Calculated properties

Li3Zn2SbO6 (C2/m) / hybrid DFT (HSE06) / electronic contribution to the dielectric constant 3.44 / wavenumber of the lowest optical phonon at the Γ point 95 cm-1 / max. Gamma-point phonon frequency (incl. LO/TO splitting) 698 cm-1
brownmillerite Sr2In2O5 (Ima2) / r2SCANh / electronic contribution to the dielectric constant 3.65 / wavenumber of the lowest optical phonon at the Γ point 79 cm-1 / max. Gamma-point phonon frequency (incl. LO/TO splitting) 703 cm-1